{"formula": "GaBNP", "sg": "R3m, #160", "case": "(11-20) slab, 8.0 Å film", "xc": "PET-OMAD-S+D3(BJ) (machine-learned potential)", "specific surface energy [J/m2]": 1.86}
{"formula": "orthorhombic barium chloride", "case": "(010) slab, 7.1 Å film", "xc": "PBE", "specific surface energy [J/m2]": 0.25}
{"formula": "InAlPSb", "sg": "P3m1", "case": "(11-20) surface, 4.3 Å film", "xc": "PBE", "specific surface energy [J/m2]": 0.27}
{"formula": "Y2Sc3N5", "sg": "C2/m", "case": "(100) surface, 14.3 Å film", "xc": "LDA", "remark": "doubtful: it includes the strain energy of another functional's geometry", "specific surface energy [J/m2]": 3.24}
{"formula": "Al2PSb", "sg": "Cm, #8", "case": "(010) slab, 8.3 Å film", "xc": "PBE", "specific surface energy [J/m2]": 0.60}
{"formula": "β-cristobalite silica", "sg": "I-42d, #122", "case": "(110) slab, 8.8 Å film", "experiment": "SiO2 (amorphous): mean surface energy = 0.259 J/m² (296 K, heat of solution)", "xc": "r2SCAN", "specific surface energy [J/m2]": 2.20}
{"formula": "AgIn", "sg": "P-6m2, #187", "case": "(11-20) slab, 9.5 Å film", "xc": "PBE", "remark": "doubtful: it includes the strain energy of another functional's geometry", "specific surface energy [J/m2]": 0.37}
{"formula": "MgZnO2", "sg": "Pmc21, #26", "case": "(010) slab, 16.8 Å film", "xc": "rigid-ion Morse (force field)", "specific surface energy [J/m2]": 1.22}
{"formula": "zinc-blende aluminum phosphide", "case": "(110) slab, 7.8 Å film", "xc": "r2SCAN", "specific surface energy [J/m2]": 1.02}
{"formula": "zirconia (ZrO2)", "sg": "Pca21, #29", "case": "(100) slab, 8.0 Å film", "experiment": "ZrO2 (monoclinic, P21/c): mean surface energy = 3.4 J/m² (surface enthalpy, anhydrous surface, averaged over facets, calorimetry on nanoparticles)", "xc": "PBE", "specific surface energy [J/m2]": 1.07}
{"formula": "alpha′-Ag3In", "sg": "Pm-3m", "case": "(111) surface, 14.7 Å film", "xc": "PBE", "specific surface energy [J/m2]": 0.58}
{"formula": "ZrGa3", "sg": "I4/mmm, #139", "case": "(100) slab, 7.8 Å film", "xc": "PET-OMat-S (machine-learned potential)", "specific surface energy [J/m2]": 1.39}
{"formula": "CdZnS2", "sg": "R3m", "case": "(11-20) surface, 7.9 Å film", "xc": "r2SCAN", "specific surface energy [J/m2]": 0.42}
{"formula": "SnSiO4", "sg": "C2221, #20", "case": "(110) slab, 10.2 Å film", "xc": "MACE-MPA-0 (machine-learned potential)", "specific surface energy [J/m2]": 0.45}
{"formula": "AgAu", "sg": "P4/mmm", "case": "(101) surface, 11.7 Å film", "xc": "EAM (force field)", "specific surface energy [J/m2]": 0.95}
{"formula": "Co2NiSi6", "sg": "P-3m1, #164", "case": "(11-20) slab, 7.5 Å film", "xc": "LDA", "remark": "doubtful: it includes the strain energy of another functional's geometry", "specific surface energy [J/m2]": 2.07}
{"formula": "CrNbC2", "sg": "P-6m2, #187", "case": "(11-20) slab, 4.4 Å film", "xc": "r2SCAN", "remark": "doubtful", "specific surface energy [J/m2]": 2.86}
{"formula": "Al5GaN6", "sg": "P31m, #157", "case": "(10-10) slab, 4.7 Å film", "xc": "PBEsol", "specific surface energy [J/m2]": 2.49}
{"formula": "B32 sodium thallide", "case": "(001) slab, 5.6 Å film", "xc": "AM05", "remark": "doubtful: it includes the strain energy of another functional's geometry", "specific surface energy [J/m2]": 0.41}
{"formula": "cobalt monoboride (CoB)", "sg": "Pnma, #62", "case": "(001) slab, 5.9 Å film", "xc": "PBE", "specific surface energy [J/m2]": 3.04}
{"formula": "silver(III) oxide (Ag2O3)", "sg": "Fdd2, #43", "case": "(010) slab, 6.4 Å film", "xc": "PBE", "remark": "doubtful: it includes the strain energy of another functional's geometry", "specific surface energy [J/m2]": 0.93}
{"formula": "AuIn2", "sg": "P4/nmm, #129", "case": "(100) slab, 7.1 Å film", "xc": "PBE", "specific surface energy [J/m2]": 0.35}
{"formula": "Ga2AlAs2Sb", "sg": "Imm2, #44", "case": "(100) slab, 4.2 Å film", "xc": "PET-OMAD-S (machine-learned potential)", "specific surface energy [J/m2]": 0.55}
{"formula": "ilmenite-type zinc metastannate", "sg": "R-3, #148", "case": "(0001) slab, 4.8 Å film", "xc": "PBE", "specific surface energy [J/m2]": 0.32}
{"formula": "ZrTiN2", "sg": "R-3m, #166", "case": "(11-20) slab, 4.6 Å film", "xc": "LDA", "specific surface energy [J/m2]": 3.17}
{"formula": "chalcopyrite CuGaSe2", "sg": "I-42d", "case": "(110) surface, 5.9 Å film", "xc": "PBE", "remark": "doubtful: it includes the strain energy of another functional's geometry", "specific surface energy [J/m2]": 0.38}
{"formula": "HgTiN2", "sg": "P3m1", "case": "(11-20) surface, 3.4 Å film", "xc": "AM05", "specific surface energy [J/m2]": 1.16}
{"formula": "niobium diarsenide (NbAs2)", "sg": "C2/m, #12", "case": "(110) slab, 9.3 Å film", "xc": "PBEsol", "specific surface energy [J/m2]": 1.54}
{"formula": "Mg3Zn2O5", "sg": "Immm, #71", "case": "(001) slab, 22.7 Å film", "xc": "PBE", "specific surface energy [J/m2]": 1.47}
{"formula": "rock-salt calcium telluride", "sg": "Fm-3m, #225", "case": "(001) slab, 12.6 Å film", "xc": "PBEsol+D3(BJ)", "remark": "doubtful: it includes the strain energy of another functional's geometry", "specific surface energy [J/m2]": 0.62}
{"formula": "HfCoNiSi2", "sg": "I-4m2, #119", "case": "(100) slab, 5.5 Å film", "xc": "PBEsol", "specific surface energy [J/m2]": 2.64}
{"formula": "FeCoPd", "sg": "I4mm, #107", "case": "(100) slab, 7.0 Å film", "xc": "PET-OMat-S (machine-learned potential)", "specific surface energy [J/m2]": 1.89}